{"formula": "CsLiHgF6", "sg": "#163", "xc": "vdW-DF3-opt2", "remark": "doubtful: it includes the strain energy of another functional's geometry", "enthalpy of formation [eV atom⁻¹]": -1.91}
{"formula": "CrMnPt6", "sg": "#123", "xc": "PET-OMat-S (machine-learned potential)", "enthalpy of formation [eV atom⁻¹]": -0.31}
{"formula": "C32H26P2O4", "sg": "P-1", "xc": "PBEsol+D3(BJ)", "enthalpy of formation [eV atom⁻¹]": -0.07}
{"formula": "SrMg2Zn6", "sg": "#71", "xc": "DFT-r2SCAN", "enthalpy of formation [eV atom⁻¹]": -0.10}
{"formula": "Hf3Pd", "sg": "#223", "xc": "SOGGA", "enthalpy of formation [eV atom⁻¹]": -0.29}
{"formula": "Sr2Sb2O7 (strontium pyroantimonate)", "sg": "#63", "xc": "DFT-r2SCAN", "enthalpy of formation [eV atom⁻¹]": -2.28}
{"formula": "Ca2Al2S5", "sg": "#164", "xc": "r2SCAN+D3(BJ)", "enthalpy of formation [eV atom⁻¹]": -1.79}
{"formula": "FeRu4CoAl6", "sg": "#38", "xc": "DFT-r2SCAN", "remark": "not the ground state; doubtful: it includes the strain energy of another functional's geometry", "enthalpy of formation [eV atom⁻¹]": -0.64}